DFT results

| Crystal | Symmetry | Functional | Remark | Result |
|---|---|---|---|---|
| SrCuGe2 | R-3m | MACE-MPA-0 (machine-learned potential) | - | elastic constant C44 33.82 GPa; Poisson's ratio (Voigt–Reuss–Hill average) 0.315; v_L (polycrystal) 3.884 km/s; polycrystalline transverse sound velocity 2.018 km/s; Debye temperature from elastic constants 241.7 K |
| Au2CuSbSe4 | I-42m | PET-MAD-S 1.6 (machine-learned potential) | - | elastic constant C44 10.87 GPa; Γ-point frequency of the computational cell's topmost phonon branch 187.6 cm-1; Poisson's ratio (Voigt–Reuss–Hill average) 0.431; v_L (polycrystal) 3.174 km/s; polycrystalline transverse sound velocity 1.101 km/s; Debye temperature from elastic constants 126.8 K |
| K5InO2S | P4/mmm, No. 123 | SevenNet-l3i5 (machine-learned potential) | - | elastic constant C44 12.74 GPa; Poisson's ratio (Voigt–Reuss–Hill average) 0.278; v_L (polycrystal) 4.517 km/s; polycrystalline transverse sound velocity 2.504 km/s; Debye temperature from elastic constants 269.2 K |
| KGeP | R3m, No. 160 | PET-OMat-S (machine-learned potential) | - | elastic constant C44 18.59 GPa; Poisson's ratio (Voigt–Reuss–Hill average) 0.219; v_L (polycrystal) 4.585 km/s; polycrystalline transverse sound velocity 2.751 km/s; Debye temperature from elastic constants 305.8 K |
| Ag2PbSiTe4 | I-42m, No. 121 | MACE-MPA-0 (machine-learned potential) | - | elastic constant C44 8.50 GPa; Poisson's ratio (Voigt–Reuss–Hill average) 0.394; v_L (polycrystal) 2.615 km/s; polycrystalline transverse sound velocity 1.095 km/s; Debye temperature from elastic constants 113.0 K |
| CaAg2As2 (calcium silver arsenide) | P-3m1, No. 164 | MACE-MPA-0 (machine-learned potential) | doubtful: it relaxed to a cell whose proportions differ from the given one's by over 8% | elastic constant C44 16.61 GPa; Poisson's ratio (Voigt–Reuss–Hill average) 0.341; v_L (polycrystal) 3.384 km/s; polycrystalline transverse sound velocity 1.661 km/s; Debye temperature from elastic constants 195.4 K |
| InGa4AlP6 | P3m1 | GFN1-xTB (tight binding) | - | elastic constant C44 32.54 GPa; Poisson's ratio (Voigt–Reuss–Hill average) 0.278; Vickers hardness (empirical model) 5.554 GPa; v_L (polycrystal) 5.694 km/s; polycrystalline transverse sound velocity 3.155 km/s; Debye temperature from elastic constants 369.5 K |
| ordered GeTe0.25Se0.75 | R3m, No. 160 | DFT-PBEsol | - | elastic constant C44 36.91 GPa; Γ-point frequency of the computational cell's topmost phonon branch 144.0 cm-1; alloy formation enthalpy from the R3m parent compounds GeTe and GeSe 23.25 meV/atom; Poisson's ratio (Voigt–Reuss–Hill average) 0.228; v_L (polycrystal) 3.766 km/s; polycrystalline transverse sound velocity 2.235 km/s |